Computed values

ScPtAl₂ in P4/mmm, tetragonal by r2SCAN meta-GGA → heat of formation -0.75 eV per atom
ScTi₃N₅ in P1̄, triclinic by r2SCAN meta-GGA → heat of formation -1.76 eV per atom